HISS+SOC gives Pb3Hg2Se3Te2 (Cm) (remark: doubtful: it relaxed to a cell whose proportions differ from the given one's by over 8%) a conduction-band effective mass of 0.31 m0.
DFT-HSE06 predicts that MgNSbSr2 (P4/mmm) (remark: doubtful: it includes the strain energy of another functional's geometry) has an enthalpy of mixing ΔH_mix from the Pm-3m end members Sr3NSb and Mg3NSb of 34.37 meV atom⁻¹.
GAM gives GeSnZr4 (Imma) a formation energy from the elements of -0.43 eV atom⁻¹.
DFT-r2SCAN gives CdMg2O3 (P-3m1) (at p = 2 GPa) an a of 3.065 Å, a lattice parameter c of 7.683 Å, a density ρ of 5.553 g cm⁻³, an average nearest-neighbor distance of 2.146 Å, a minimum distance from Mg to its nearest neighbors of 2.105 Å and a longest Mg–X distance (X = first-shell neighbor) of 2.134 Å.
DFT-PBEsol gives Cl2HfI4Rb2 (C2/m) (uniaxially strained by +0.5% along [100]) a V/N of 36.8 Å³ per atom.
DFT-r2SCAN predicts that MgNiPdSc (F-43m) has an a of 6.326 Å, a density ρ of 6.149 g cm⁻³ and an average nearest-neighbor distance of 2.739 Å.
HISS predicts that Ta2Au3 (Fmmm) has a density of states N(E) averaged over approximately E_F ± 0.4 eV of 0.478 states/eV per atom.
DFT-HSE06 gives MoN2 (P-6m2) (-3% (0001) biaxial strain) a calculated lowest direct bandgap of 1.805 eV.